Simulation summary

According to r²SCAN+rVV10, the reaction HfCp2Cl2 → Hf(C5H5)2Cl* + Cl* (HfCp2Cl2 = dichlorobis(cyclopentadienyl)hafnium) at a full inhibitor layer of (dimethylamino)trimethylsilane (bound by SiMe3(NMe2) → SiC5H14N* + ½ H2; 1.9 per nm²) on bare Ru(0001) (1.57 nm² cell) (remark: an unconfirmed saddle; the inhibitors move aside, over an unknown barrier) has a net Bader charge of the reacting Ru atom at the TS of 0.07 e, a net Bader charge of the reacting Hf atom at the TS of 2.03 e and a net Bader charge of the reacting Cl atom at the TS of -0.64 e.